Calculated properties

crystal; space group; theory; remark; result
ordered Bi2Te0.5Se0.5; P-3m1, trigonal; GFN1-xTB (tight binding); doubtful: it relaxed to a cell whose proportions differ from the given one's by over 8%; "C11 94.44 GPa; C12 74.76 GPa; C13 79.57 GPa; C33 106.4 GPa; C44 -48.68 GPa"
Al4 Cu1 Pt1; P4/mmm, tetragonal; EAM (force field); -; "C11 71.22 GPa; C12 99.54 GPa; C13 69.74 GPa; C33 95.96 GPa; C44 -12.53 GPa"
Fe2CoNi; P4/mmm; PET-OMat-S (machine-learned potential); -; "C11 167.5 GPa; C12 190.1 GPa; C13 134.5 GPa; C33 232.1 GPa; C44 98.42 GPa"
C1 Mo1 Ti1; P3m1, trigonal; DFT-PBEsol; doubtful: the cell is unstable against strain in DFT; "C11 422.9 GPa; C12 159.1 GPa; C13 123.7 GPa; C33 415.4 GPa; C44 3.43 GPa"
Cu4OSe; P-43m; r2SCAN+rVV10; doubtful: the cell is unstable against strain in DFT; "C11 93.11 GPa; C12 86.77 GPa; C44 -1.93 GPa"
Cs2 Hg1 I6 Pd1; I4/mmm, tetragonal; DFT-PBE; -; "C11 12.75 GPa; C12 8.45 GPa; C13 3.14 GPa; C33 24.54 GPa; C44 -0.62 GPa; highest phonon frequency at q = 0 for the cell used in the calculation 190.3 cm^-1"
ordered Hf0.5Ti0.5SiC2; P3m1, trigonal; DFT-PBE; doubtful: the cell is unstable against strain in DFT; "C11 300.1 GPa; C12 105.7 GPa; C13 92.32 GPa; C33 352.9 GPa; C44 -32.09 GPa"
PbSnSTe; R3m; DFT-PBE; doubtful: the cell is unstable against strain in DFT; "C11 64.14 GPa; C12 29.91 GPa; C13 22.31 GPa; C33 39.80 GPa; C44 -5.45 GPa"